Simulation summary

crystal, case, theory, remark, interatomic distance from the attacked La center to the leaving-group O [angstrom], La–N distance (attacked atom to the molecule's N) [angstrom], distance between the N of the molecule and the transferred H [angstrom], internuclear distance r from the migrating H to the leaving-group O [angstrom]
non-crystalline La2Hf2O7, "reaction La-O + NH3 → La-NH2 + H-O of one molecule with one La-O bond, one 2.55 Å bond taken as typical, La (attacked, 8 O neighbours) and O (leaving, 1 Hf and 3 La neighbours at 90°, 102° and 103° to the bond), once reacted", r2SCAN+rVV10, a learned potential made the glass; other bonds change too, 3.25, 2.73, 3.56, 0.98